- MgZrNi₂(010) surface (space group Amm2), 5.0 Å thick layer: DFT-LDA density of states within about 0.2 eV of the Fermi level 0.897 states/eV per atom
- IrRh₂NiAl₄ (space group R3̄m): r²SCAN lattice constant a 4.189 Å, lattice constant c 20.52 Å
- Ce2Pt2In (space group P4/mbm): HSE (remark: doubtful: the average over energy may be far from the value at the Fermi level itself, and can even change the other way) density of states within about 0.4 eV of the Fermi level 0.942 states/eV per atom
- ordered Ca₃Ga₀.₅Al₀.₅(100) surface (space group I4/mmm), 5.2 Å thick layer: HISS (remark: doubtful) density of states within about 0.2 eV of the Fermi level 0.631 states/eV per atom